According to optB88-vdW, InAl (R$\bar{3}$m, No. 166) (remark: without LO-TO splitting) has a highest phonon wavenumber at q = 0 (without LO–TO splitting) of 177 1/cm.

According to GW (G0W0 from PBE), InBN$_{2}$ (R3m, No. 160) has a computed bandgap of 1.63 eV.

At the GGA-PBEsol level, rh-indium oxide (under biaxial strain of +2.4% in the (0001) plane) shows an effective mass of electrons of 0.11 m_e. In experiments on unstrained In2O3 (Ia-3), the electron mass is 0.3 m_e (crystalline).

According to GW (G0W0 from PBE), SiGe (P$\bar{6}$m2, No. 187) has a computed bandgap of 0.56 eV. Measurements on Si0.5Ge0.5 (alloy, amorphous) find an optical gap of 1.45 eV (film, hydrogenated a-Si,Ge:H, about 50 at.% Ge, glow discharge, Tauc plot).